| Crystal | Symmetry | Case | Functional | Result |
|---|---|---|---|---|
| monoclinic Ba<sub>2</sub>SiTe<sub>4</sub> | #11 | (10-1) surface plane | DFT-r2SCAN | non-dissociative H<sub>2</sub> adsorption energy with the r2SCAN functional -0.07 eV |
| orthorhombic CaNiSi<sub>2</sub> | #63 | - | DFT-r2SCAN | K<sub>0</sub> 102 GPa |
| rhombohedral aluminum carbide | #166 | - | rev-vdW-DF2 | net spin moment 0.0 μ_B/atom |
| orthorhombic Sr<sub>3</sub>Pd<sub>4</sub>In<sub>4</sub> | #71 | - | DFT-r2SCAN | ρ<sub>calc</sub> 7.24 g cm⁻³; ΔE vs. competing phases 12 meV per atom; energy of cohesion 3.55 eV/atom; electronic DOS g(E<sub>F</sub>) 0.42 per eV per atom |